At the harmonic transition-state theory on RPBE//rev-vdW-DF2 level, the surface reaction H$_2$O_ads → OH_ads + H_ads on Mo(321) with 1.2 × 10¹⁴ cm⁻² of preadsorbed C$_6$H$_6$ (cell cross-section 1.67 nm^2) shows a log10(k$_1$/s⁻¹), forward step, T = 200 °C of 7.8, a log10(k$_1$/s⁻¹), forward step, T = 300 °C of 8.6, a log10(k$_1$/s⁻¹), forward step, T = 400 °C of 9.3 and a log₁₀(k_−1/s⁻¹), reverse step, per site with θ = 1 for each reacting adsorbate, T = 300 °C of -4.8.

At the harmonic transition-state theory on optB88-vdW//rev-vdW-DF2 level, Ir(acac)(CO)$_2$* → Ir(acac)(CO)* + CO* on Ir(111)/NH (3.7 NH per nm²) (1.61 nm² cell, acac: acetylacetonate) (remark: the same calculation in rev-vdW-DF2 missed its lab check on clean surfaces' barriers; the layer has a lower arrangement that the search missed; the search may have missed a lower arrangement of the layer; may be too fast, as any rise to the separated fragments isn't counted) shows a log10(k$_1$/s⁻¹), forward step, T = 200 °C of 6.2, a log10(k$_1$/s⁻¹), forward step, T = 300 °C of 7.4, a log10(k$_1$/s⁻¹), forward step, T = 400 °C of 8.3 and a log10 of the reactive uptake coefficient at 300 °C, excluding site blocking by the layer of 0.0.